scalar-relativistic CCSD(T) predicts that a pair of neutral Sc and Rb atoms in vacuum (lowest potential curve found, separated-atom asymptote set to zero) (remark: not checked against measurements) has a pair potential V(r) at r = 0.9 Å of 209.6 eV, a pair potential V(r) at r = 1 Å of 138.6 eV, a pair potential V(r) at r = 1.1 Å of 94.92 eV, a pair potential V(r) at r = 1.2 Å of 65.90 eV, a pair potential V(r) at r = 1.3 Å of 46.23 eV and a pair potential V(r) at r = 1.4 Å of 32.77 eV.

scalar-relativistic r²SCAN gives a pair of neutral Mn and Hg atoms in vacuum (lowest potential curve found, separated-atom asymptote set to zero) (remark: not checked against measurements) a pair potential V(r) at r = 2.2 Å of 1.275 eV, a pair potential V(r) at r = 2.4 Å of 0.443 eV, a pair potential V(r) at r = 2.6 Å of 0.076 eV and a pair potential V(r) at r = 2.8 Å of -0.074 eV.

scalar-relativistic ωB97M-V predicts that a free pair of neutral germanium atoms (lowest potential curve found, separated-atom asymptote set to zero) (remark: not checked against measurements) has a pair potential V(r) at r = 0.25 Å of 10404.3 eV, a pair potential V(r) at r = 0.3 Å of 6850.8 eV, a pair potential V(r) at r = 0.35 Å of 4514.8 eV, a pair potential V(r) at r = 0.4 Å of 3101.6 eV, a pair potential V(r) at r = 0.45 Å of 2223.8 eV and a pair potential V(r) at r = 0.5 Å of 1623.1 eV.

scalar-relativistic Hartree-Fock predicts that a pair of neutral Ne and Pd atoms in vacuum (lowest potential curve found, separated-atom asymptote set to zero) (remark: not checked against measurements) has a pair potential V(r) at r = 1.8 Å of 2.281 eV, a pair potential V(r) at r = 2 Å of 1.108 eV, a pair potential V(r) at r = 2.2 Å of 0.588 eV, a pair potential V(r) at r = 2.4 Å of 0.345 eV and a pair potential V(r) at r = 2.6 Å of 0.216 eV.

scalar-relativistic LDA predicts that a pair of neutral H and Mg atoms in vacuum (lowest potential curve found, separated-atom asymptote set to zero) (remark: not checked against measurements) has a pair potential V(r) at r = 0.25 Å of 199.6 eV, a pair potential V(r) at r = 0.3 Å of 134.9 eV, a pair potential V(r) at r = 0.35 Å of 95.80 eV, a pair potential V(r) at r = 0.4 Å of 71.06 eV, a pair potential V(r) at r = 0.45 Å of 54.67 eV and a pair potential V(r) at r = 0.5 Å of 43.27 eV.

scalar-relativistic Hartree-Fock predicts that a pair of neutral K and Ti atoms in vacuum (lowest potential curve found, separated-atom asymptote set to zero) (remark: not checked against measurements) has a pair potential V(r) at r = 0.5 Å of 895.7 eV, a pair potential V(r) at r = 0.6 Å of 538.4 eV, a pair potential V(r) at r = 0.7 Å of 331.4 eV, a pair potential V(r) at r = 0.8 Å of 203.5 eV, a pair potential V(r) at r = 0.9 Å of 131.2 eV and a pair potential V(r) at r = 1 Å of 90.11 eV.

scalar-relativistic PBE0 gives a pair of neutral Ca and Zr atoms in vacuum (lowest potential curve found, separated-atom asymptote set to zero) (remark: not checked against measurements) a pair potential V(r) at r = 0.25 Å of 8552.1 eV, a pair potential V(r) at r = 0.3 Å of 5640.7 eV, a pair potential V(r) at r = 0.35 Å of 3929.0 eV, a pair potential V(r) at r = 0.4 Å of 2714.0 eV, a pair potential V(r) at r = 0.45 Å of 1931.5 eV and a pair potential V(r) at r = 0.5 Å of 1421.5 eV.

scalar-relativistic Hartree-Fock gives a pair of neutral Se and Cs atoms in vacuum (lowest potential curve found, separated-atom asymptote set to zero) (remark: not checked against measurements) a pair potential V(r) at r = 1.3 Å of 77.88 eV, a pair potential V(r) at r = 1.4 Å of 54.16 eV, a pair potential V(r) at r = 1.5 Å of 37.71 eV, a pair potential V(r) at r = 1.6 Å of 26.39 eV, a pair potential V(r) at r = 1.8 Å of 13.12 eV and a pair potential V(r) at r = 2 Å of 6.264 eV.

scalar-relativistic MP2 predicts that an isolated pair of neutral Na and Al atoms (lowest electronic state found, relative to the separate atoms) (remark: not checked against measurements) has a pair potential V(r) at r = 2.4 Å of 0.018 eV and a pair potential V(r) at r = 2.6 Å of -0.294 eV.

scalar-relativistic Hartree-Fock predicts that a pair of neutral K and Tc atoms in vacuum (lowest potential curve found, separated-atom asymptote set to zero) (remark: not checked against measurements) has a pair potential V(r) at r = 2 Å of 4.856 eV, a pair potential V(r) at r = 2.2 Å of 3.079 eV, a pair potential V(r) at r = 2.4 Å of 2.062 eV and a pair potential V(r) at r = 2.6 Å of 1.445 eV.

scalar-relativistic CCSD(T) predicts that a pair of neutral Y and Pb atoms in vacuum (lowest potential curve found, separated-atom asymptote set to zero) (remark: not checked against measurements) has a pair potential V(r) at r = 0.35 Å of 10793.6 eV, a pair potential V(r) at r = 0.5 Å of 3731.7 eV, a pair potential V(r) at r = 0.6 Å of 2055.3 eV, a pair potential V(r) at r = 0.7 Å of 1213.2 eV, a pair potential V(r) at r = 0.8 Å of 734.5 eV and a pair potential V(r) at r = 0.9 Å of 453.9 eV.

scalar-relativistic LDA gives a pair of neutral H and Na atoms in vacuum (lowest potential curve found, separated-atom asymptote set to zero) (remark: not checked against measurements) a pair potential V(r) at r = 0.25 Å of 181.9 eV, a pair potential V(r) at r = 0.3 Å of 120.0 eV, a pair potential V(r) at r = 0.35 Å of 82.28 eV, a pair potential V(r) at r = 0.4 Å of 58.47 eV, a pair potential V(r) at r = 0.45 Å of 42.98 eV and a pair potential V(r) at r = 0.5 Å of 32.59 eV.

scalar-relativistic r²SCAN gives a pair of neutral Ne and Al atoms in vacuum (lowest potential curve found, separated-atom asymptote set to zero) (remark: not checked against measurements) a pair potential V(r) at r = 0.9 Å of 51.97 eV, a pair potential V(r) at r = 1 Å of 30.94 eV, a pair potential V(r) at r = 1.1 Å of 18.76 eV, a pair potential V(r) at r = 1.2 Å of 11.64 eV, a pair potential V(r) at r = 1.3 Å of 7.436 eV and a pair potential V(r) at r = 1.4 Å of 4.906 eV.

scalar-relativistic Hartree-Fock gives an isolated pair of neutral Y and Sn atoms (lowest electronic state found, relative to the separate atoms) (remark: not checked against measurements) a pair potential V(r) at r = 0.7 Å of 987.0 eV, a pair potential V(r) at r = 0.8 Å of 593.0 eV, a pair potential V(r) at r = 0.9 Å of 367.6 eV, a pair potential V(r) at r = 1 Å of 238.0 eV, a pair potential V(r) at r = 1.1 Å of 159.8 eV and a pair potential V(r) at r = 1.2 Å of 109.7 eV.

scalar-relativistic MP2 gives a pair of neutral Mn and Sr atoms in vacuum (lowest potential curve found, separated-atom asymptote set to zero) (remark: not checked against measurements; less sure, as one determinant describes the pair poorly) a pair potential V(r) at r = 2 Å of 4.899 eV, a pair potential V(r) at r = 2.2 Å of 3.693 eV, a pair potential V(r) at r = 2.4 Å of 2.634 eV and a pair potential V(r) at r = 2.6 Å of 1.738 eV.

scalar-relativistic MP2 predicts that a pair of neutral Ca and Pt atoms in vacuum (lowest potential curve found, separated-atom asymptote set to zero) (remark: not checked against measurements; lacks spin-orbit coupling, which matters here) has a pair potential V(r) at r = 1 Å of 144.7 eV, a pair potential V(r) at r = 1.1 Å of 89.77 eV, a pair potential V(r) at r = 1.2 Å of 55.43 eV, a pair potential V(r) at r = 1.3 Å of 33.50 eV, a pair potential V(r) at r = 1.4 Å of 19.42 eV and a pair potential V(r) at r = 1.5 Å of 10.42 eV.

scalar-relativistic MP2 gives a pair of neutral I and Cs atoms in vacuum (lowest potential curve found, separated-atom asymptote set to zero) (remark: not checked against measurements) a pair potential V(r) at r = 0.8 Å of 821.6 eV, a pair potential V(r) at r = 0.9 Å of 533.1 eV, a pair potential V(r) at r = 1 Å of 351.9 eV, a pair potential V(r) at r = 1.1 Å of 239.8 eV, a pair potential V(r) at r = 1.2 Å of 167.7 eV and a pair potential V(r) at r = 1.3 Å of 119.6 eV.

scalar-relativistic PBE0 gives a pair of neutral He and Hf atoms in vacuum (lowest potential curve found, separated-atom asymptote set to zero) (remark: not checked against measurements) a pair potential V(r) at r = 0.35 Å of 656.3 eV, a pair potential V(r) at r = 0.4 Å of 463.8 eV, a pair potential V(r) at r = 0.45 Å of 334.6 eV and a pair potential V(r) at r = 0.5 Å of 245.5 eV.

scalar-relativistic MP2 predicts that a pair of neutral Si and Y atoms in vacuum (lowest potential curve found, separated-atom asymptote set to zero) (remark: not checked against measurements) has a pair potential V(r) at r = 1.2 Å of 49.14 eV, a pair potential V(r) at r = 1.3 Å of 31.82 eV, a pair potential V(r) at r = 1.4 Å of 20.52 eV, a pair potential V(r) at r = 1.8 Å of 2.456 eV, a pair potential V(r) at r = 2 Å of -0.285 eV and a pair potential V(r) at r = 2.2 Å of -1.366 eV.

scalar-relativistic PBE0 gives a pair of neutral Ga and Hg atoms in vacuum (lowest potential curve found, separated-atom asymptote set to zero) (remark: not checked against measurements) a pair potential V(r) at r = 0.35 Å of 8590.1 eV, a pair potential V(r) at r = 0.4 Å of 5891.4 eV, a pair potential V(r) at r = 0.45 Å of 4165.5 eV, a pair potential V(r) at r = 0.5 Å of 2987.4 eV, a pair potential V(r) at r = 0.6 Å of 1570.4 eV and a pair potential V(r) at r = 0.7 Å of 879.9 eV.

scalar-relativistic ωB97M-V predicts that a pair of neutral In and Os atoms in vacuum (lowest potential curve found, separated-atom asymptote set to zero) (remark: not checked against measurements; lacks spin-orbit coupling, which matters here) has a pair potential V(r) at r = 1.8 Å of 8.373 eV, a pair potential V(r) at r = 2 Å of 2.081 eV, a pair potential V(r) at r = 2.2 Å of -0.515 eV and a pair potential V(r) at r = 2.4 Å of -1.608 eV.

scalar-relativistic CCSD(T) gives a pair of neutral Ne and Kr atoms in vacuum (lowest potential curve found, separated-atom asymptote set to zero) (remark: the same calculation in r2SCAN missed its lab check on noble gases' repulsion below 80 eV) a pair potential V(r) at r = 2.8 Å of 0.095 eV and a pair potential V(r) at r = 3 Å of 0.041 eV.

scalar-relativistic MP2 gives a pair of neutral He and Ta atoms in vacuum (lowest potential curve found, separated-atom asymptote set to zero) (remark: not checked against measurements) a pair potential V(r) at r = 0.1 Å of 9051.3 eV, a pair potential V(r) at r = 0.125 Å of 6194.8 eV, a pair potential V(r) at r = 0.15 Å of 4436.1 eV, a pair potential V(r) at r = 0.2 Å of 2462.0 eV, a pair potential V(r) at r = 0.25 Å of 1488.4 eV and a pair potential V(r) at r = 0.3 Å of 967.5 eV.

scalar-relativistic PBE0 predicts that a pair of neutral Ne and Ni atoms in vacuum (lowest potential curve found, separated-atom asymptote set to zero) (remark: not checked against measurements) has a pair potential V(r) at r = 1.6 Å of 2.211 eV, a pair potential V(r) at r = 1.8 Å of 1.006 eV, a pair potential V(r) at r = 2 Å of 0.489 eV, a pair potential V(r) at r = 2.2 Å of 0.264 eV, a pair potential V(r) at r = 2.4 Å of 0.145 eV and a pair potential V(r) at r = 2.6 Å of 0.079 eV.